Computed values

According to PET-OMAD-S (machine-learned potential), monoclinic ordered Ta0.5Nb0.5N (Pc, No. 7) has a K0 of 306 GPa.
At the PBE level, cubic Ca6Ge2SO (Fm-3m, No. 225) shows a K0 of 47 GPa.
At the MACE-MPA-0 (machine-learned potential) level, cubic Mn6ZnGaN2 (Fm-3m, No. 225) shows a K0 of 141 GPa.
At the MACE-MPA-0 (machine-learned potential) level, rhombohedral AgCu3O2 (R-3m, No. 166) shows a K0 of 72 GPa.
According to r2SCAN, rhombohedral Cu3AgSO (R3m, No. 160) has a K0 of 61 GPa.
At the PET-OMAD-S (machine-learned potential) level, orthorhombic Ga2Al2As3Sb (Pmm2, No. 25) shows a K0 of 61 GPa.
According to rigid-ion Morse (force field), cubic MgO (magnesia) (Fm-3m, No. 225) has a K0 of 169 GPa. Measurements on MgO (Fm-3m) find a bulk modulus of 163 GPa (periclase, adiabatic).
At the SevenNet-0 (machine-learned potential) level, triclinic Ge2TiSiN4O2 (P1, No. 1) shows a K0 of 89 GPa.
According to MACE-MPA-0 (machine-learned potential), monoclinic Sr2HfZrO6 (P21/c, No. 14) has a K0 of 152 GPa.
At the MACE-MPA-0 (machine-learned potential) level, orthorhombic W3SiGe5 (Fmm2, No. 42) shows a K0 of 182 GPa.
According to PBEsol, Hg4Te3Se (P-43m) has a K0 of 44 GPa.
At the MACE-MPA-0 (machine-learned potential) level, Ga4Al2SbPAs4 (C2) shows a K0 of 67 GPa.